Simulation summary

Calculations on SrGa2O4 [Pnma] with r2SCAN meta-GGA yield a modulus of elasticity in shear of 89 GPa and an E of 228 GPa. With r2SCAN+U, we obtain for V₃(BO₃)₂ [#58] a modulus of elasticity in shear of 67 GPa and an E of 175 GPa. Calculations on LiCuFeSnS₄ [#82] with r2SCAN meta-GGA yield a modulus of elasticity in shear of 23 GPa and an E of 60 GPa. With r2SCAN meta-GGA, we obtain for Ta2ReMn [Fm-3m] a modulus of elasticity in shear of 136 GPa and an E of 349 GPa.